DFT results

Within GGA-PBE, MoSi2-type Hf2Cu (space group No. 139) is found to have a lowest ω_opt(Γ) (< 0 if imaginary) of 122.6 cm-1.

CdIn2Se4 (space group P-42m) (-3.6% uniaxial strain along [100]) was studied in PBE0, where its computed Eg equals 2.46 eV. As measured, unstrained CdIn2Se4 (α, P-42m) has a band gap of 1.61 eV (83 K, indirect, photoconductivity).

Within r²SCAN, monoclinic HfZrTi2O8 (hafnium zirconium titanium oxide) (space group No. 12) ((100) plane strained biaxially by -1%) is found to have a length of lattice vector a of 9.549 Å, a b-axis length of 6.161 Å, a cell parameter along the c axis of 4.670 Å, a ρ of 5.965 g/cm3, a mean nearest-neighbor separation of 1.985 Å and a shortest Hf–neighbor distance in the first coordination shell of 2.046 Å.

TaCrMoC3 (space group P3m1) was studied in GGA-PBE, where its total magnetic moment per atom equals 0.27 μ_B/atom.